DFT results

InGaAsBi (space group R3m, rhombohedral), (112̄0) surface plane, film 11.0 angstroms in thickness; r²SCAN (remark: doubtful: it includes the strain energy of another functional's geometry); surface energy per unit area 0.46 J m⁻²
Zr2NbMoC4 (space group C2/m); PBE; formation energy per atom -0.63 eV/atom
GaTe (gallium telluride) (space group R3m, rhombohedral); rSCAN; CBM effective mass 0.26 mₑ
PtNiSi2 (space group P4mm), (110) surface, 9.2 Å film; PBE; electronic density of states near the Fermi level (within about 0.2 eV) 0.210 states/eV per atom
Ga₄SeS₃ (space group Cm, monoclinic); GLLB-SC; theoretical minimum vertical band gap 2.420 eV
CdZnSeTe (space group Pmm2, orthorhombic); PBE; theoretical largest energy gap near the Fermi level 0.633 eV; theoretical occupied-unoccupied gap 0.633 eV
TaNb₃ (space group Fm3̄m, cubic); r²SCAN; electronic density of states near the Fermi level (within about 0.4 eV) 1.321 states/eV per atom; largest normal-mode wavenumber at the simulation cell's Brillouin-zone center 207.3 cm-1; mixing energy relative to Nb and Ta in the Im3̄m structure 3.767 meV per atom
ScYAlN₃ (space group Cc, monoclinic); r²SCAN; theoretical energy band gap 2.62 eV